compound; symmetry; system; functional; remark; result
the aqueous equilibrium [Cd(H2O)7]²⁺ + C2H2N3⁻ ⇌ [Cd(C2H2N3)(H2O)5]⁺ + 2 H2O; -; ligand, in any protonation state: 1,2,4-triazole; DLPNO-CCSD(T)/CBS//B3LYP-D4 plus ωB97M-V/SMD solvation with no outer waters; "the same calculation in ωB97M-V/SMD missed its lab check; the method's mean absolute error on like measurements is 9.5 log units"; log10 of the binding constant at 25 °C 10.2
initially bare a-HfO₂ with 15.1 HF adsorbed per nm²; -; 1.20 nm² surface cell; r2SCAN+rVV10; "a rebuilt layer, which a real surface needn't reach; from a provisional projection; one patch of a glass that a learned potential made"; "mean ICOHP of the intact back bonds to O before the modification (surface Hf bonded to 2 F of the added atoms) -4.88 eV; mean ICOHP of the intact back bonds to O after the modification (surface Hf bonded to 2 F of the added atoms) -4.49 eV"
the reaction RuO(C2H5)F3* + H* → RuOF3* + C2H6* on Ru(0001); -; -; RPBE//rev-vdW-DF2; only an estimate, as no saddle converged; activation barrier from the separately adsorbed reactants 1.02 eV
densified amorphous SiO2; -; reaction Si-O + H2O → Si-OH + H-O of one molecule with one Si-O bond, at one 1.62 Å bond picked for a low transition state, with the attacked Si bonded to 4 O, and the leaving O to 2 Si at an angle of 138° to the bond; r2SCAN+rVV10; "barely checked against measurements; the glass is a bond-switching model; probably about 0.2 eV too low, to judge by coupled cluster on molecules"; "transition-state energy (relative to the free gas and the empty glass) 0.27 eV; activation barrier (from the molecule's lowest state beside the bond) 0.76 eV"
gas-phase abstraction from GeCl₂ by SiH₃ to form GeCl and SiH₃Cl; -; -; ωB97M-V//ωB97X-D3(BJ); -; "reaction enthalpy at 298 K -56.0 kJ/mol; Gibbs energy of reaction at 100 °C and 1 bar -50.1 kJ/mol; Gibbs energy of reaction at 200 °C and 1 bar -48.4 kJ/mol; Gibbs energy of reaction at 300 °C and 1 bar -46.7 kJ/mol; Gibbs energy of reaction at 400 °C and 1 bar -44.9 kJ/mol"
amorphous InGaZnO4 of low density (5.24 g/cm³); -; "Ga atom (bonded to 4 O; 3.65 Å from the defect) at interstitial H (charge -1; as H on metal; nearest metals Zn at 1.7 Å, Zn at 1.8 Å, Zn at 3.5 Å, Ga at 3.6 Å and In at 3.7 Å)"; LAK on r2SCAN geometries; "such values missed their lab check; a learned potential made the glass; usually not the lowest form at this charge; includes a lasting rearrangement of the glass"; quadrupole coupling C_Q of ⁷¹Ga 10.1 MHz
niobium trialuminide; I4/mmm; point defect Co_Nb, D0_22 structure; r²SCAN; -; "relaxation volume (256-site supercell) -7.1 Å³; distance from the defect atom to the nearest Al atom 2.44 Å; displacement of the Co defect atom from the center of its site 0.23 Å; Bader charge of the Co defect atom -1.39 e"
C-doped stepped Mo(321) (one dopant atom on the Mo site 2.3 Å below the surface); -; optimized geometry has C off its nominal site; rev-vdW-DF2; a host atom moved far off its site; "height of C above the clean surface's top atoms -3.28 Å; displacement of C from the lattice site 1.16 Å; distance from C to the nearest Mo 2.06 Å; Bader charge of C -1.31 e; largest displacement of a host atom 1.42 Å"
beta-silicon nitride; -; point defect Agᵢ, lowest-energy structure taken separately for each charge; r²SCAN; not checked against measurements; "transition level above valence band (0/-1) 3.97 eV; pressure coefficient of the transition level's height above the valence band (0/-1) 2 meV/GPa; pressure coefficient of the transition level's depth below the conduction band (0/-1) 12 meV/GPa"
WF₅(SH) → WF₄(SH) + F (gas phase); -; -; ωB97M-V//ωB97X-D3(BJ); not checked against measurements; bond dissociation energy at 0 K 4.05 eV
gas-phase dissociation SnMe3(OiPr) → SnMe3 + OiPr; -; -; B2GP-PLYP-D3(BJ)//ωB97X-D3(BJ); not checked against measurements; bond dissociation energy at 0 K 3.64 eV
AlN(10-10) passivated with NH₂ on Al and H on N, one on each top-layer atom; -; reaction N-H* + MoO2Cl2 → N-MoO2Cl* + HCl (first ligand exchange), 0.93 nm² surface cell; transition-state theory on ωB97M-V//r2SCAN+rVV10; "r2SCAN+rVV10 missed its lab check on barriers; a lower path may exist; the products lie above the transition state"; "log10 of the rate constant of crossing the barrier in s⁻¹ (from the adsorbed state, 100 °C) 3.1; log10 of the rate constant of crossing the barrier in s⁻¹ (from the adsorbed state, 200 °C) 5.2; log10 of the rate constant of crossing the barrier in s⁻¹ (from the adsorbed state, 300 °C) 6.6; log10 of the rate constant of crossing the barrier in s⁻¹ (from the adsorbed state, 400 °C) 7.6"